Calculated properties

At the DFT (PBEsol) level, D1a WNi₄ (remark: not checked against measurements) shows a total Fermi surface area, summed over both spins of 25.8 Å⁻², a ⟨v_F⟩ of 2.55 ×10⁵ m/s and a DOS at E_F of 0.955 states/(eV atom). At the RPBE level, HfOsGe (P6̄2m) (remark: not checked against measurements; the lattice has imaginary phonons at 295 K in one or more functionals) shows a total Fermi surface area, summed over both spins of 18.6 Å⁻², a ⟨v_F⟩ of 5.25 ×10⁵ m/s and a DOS at E_F of 0.429 states/(eV atom).